Computed values

Q: What does r2SCAN+rVV10 give for the reaction As-Se + HF → As-F + H-Se of one molecule with one As-Se bond in a-As2Se3 (molecule alongside, prior to cleavage of one 2.41 Å bond chosen for its low-lying saddle point, between the attacked As (bonded to 3 Se) and the leaving Se (bonded to 2 As, angle at Se 89°)) (remark: a learned potential made the glass)?
A: The Bader charge on As at the site of attack is 0.56 e, the leaving Se Bader charge is -0.32 e, the Bader charge of the fluorine from the molecule is -0.80 e and the partial charge (Bader) on the transferred H is 0.70 e.